Mg3ZnO4 (Pmm2), N dopant on an O site (site 3 of 4), 1-in-16 replacement by DFT-PBEsol → substitution energy 5.54 eV
Hf3TiC2N2 (P4mm), Se substituting for N (next to 2 Hf and 4 Ti), 1 in 8 by SevenNet-0 (machine-learned potential) → substitution energy 2.72 eV
B2 ruthenium aluminide, Ag dopant on a Ru site, 1-in-16 replacement by DFT-r2SCAN → substitution energy 0.57 eV
Pb2SeTe (R-3m), Tl substituting for Pb, 1 in 14 by BLYP (remark: doubtful: it includes the strain energy of another functional's geometry) → substitution energy 0.86 eV
Al4P3As (P-4m2), C dopant on a P site (site 2 of 2), doped at 1 in 12, biaxially strained by +1.5% in the (001) plane by MACE-MPA-0 (machine-learned potential) → substitution energy 2.04 eV
NaScO2 (I41/amd), Zr dopant on a Sc site, 1-in-8 replacement by DFT-r2SCAN → substitution energy 1.77 eV
CdHgBr4 (P-4m2), Li dopant on a Cd site, doped at 1 in 4, biaxially strained by +2% in the (001) plane by DFT-PBE (remark: doubtful: it includes the strain energy of another functional's geometry) → substitution energy 0.53 eV
Mo4S4SeTe3 (Cm), vanadium dopant on a Mo site (next to 4 S and 2 Se), 1-in-8 replacement by DFT-r2SCAN (remark: doubtful: it includes the strain energy of another functional's geometry) → substitution energy -0.25 eV
CoNi2S4 (Fddd), Bi substituting for Co, 1 in 4 by PET-OMat-S (machine-learned potential) → substitution energy 2.29 eV
rocksalt yttrium antimonide, As dopant on a Sb site, 1-in-16 replacement by DFT-PBE (remark: doubtful: it includes the strain energy of another functional's geometry) → substitution energy -0.59 eV
HfZrTiN3 (P3m1), W dopant on a Hf site, 1-in-4 replacement by DFT-PBEsol (remark: doubtful: it includes the strain energy of another functional's geometry) → substitution energy 3.76 eV
HfZrW4 (F-43m), Mo dopant on a Hf site, 1-in-4 replacement by DFT-PBEsol (remark: doubtful: it includes the strain energy of another functional's geometry) → substitution energy 1.66 eV
PtNiSi2 (Pmn21), Pd dopant on a Ni site, 1-in-8 replacement by DFT-r2SCAN (remark: doubtful: it includes the strain energy of another functional's geometry) → substitution energy -0.16 eV
W2Mo2S3Se5 (P3m1), Sc substituting for W (next to 6 Se), 1 in 6 by PET-OMat-S+D3(BJ) (machine-learned potential) → substitution energy -0.66 eV
BiSbSTe2, Sn dopant on a Bi site in a sheet, 1-in-4 replacement by DFT-PBEsol (remark: doubtful: it includes the strain energy of another functional's geometry) → substitution energy 0.41 eV
Ba3SrSi8 (C2/m), Ge substituting for Si (site 3 of 4), 1 in 24 by DFT-PBEsol → substitution energy -0.12 eV
GeSi15 (Cm), P dopant on a Si site (site 3 of 15), 1-in-45 replacement by DFT-r2SCAN (remark: doubtful) → substitution energy 0.32 eV
La3YO6 (P3m1), N dopant on an O site (site 4 of 6), 1-in-18 replacement by SevenNet-l3i5 (machine-learned potential) → substitution energy 5.30 eV
TaSi3C4 (P3m1), Nb dopant on a Ta site, 1-in-4 replacement by RPBE (remark: doubtful: it includes the strain energy of another functional's geometry) → substitution energy 0.27 eV
Ti5Si3C (P63/mcm), vanadium dopant on a Ti site (8-fold site), 1-in-20 replacement by DFT-PBEsol → substitution energy 0.00 eV
InGaAl2O6 (R3), Si substituting for In, 1 in 4 by MACE-MPA-0 (machine-learned potential) → substitution energy -1.43 eV
Sn2SiGe3 (P3m1), Al dopant on a Sn site (next to 3 Ge and 1 Sn), 1-in-12 replacement by DFT-r2SCAN → substitution energy -0.58 eV
AgCu2Sn (Pmn21), In substituting for Sn, 1 in 8 by DFT-r2SCAN → substitution energy -0.25 eV
MgAl2SiO6 (P-3m1), Au dopant on a Mg site, 1-in-4 replacement by PBE+D3(BJ) → substitution energy 8.74 eV